Simulation summary

Q: What does r2SCAN give for H at the Σ19 (331)[1-10] symmetric tilt grain boundary in fcc Cu (interstitial, 0.9 solute atoms per nm²)?
A: The shortest H-Cu distance is 1.77 Å, the Bader charge of the H solute is -0.29 e and the expansion normal to the boundary, relative to the clean one is 0.03 Å.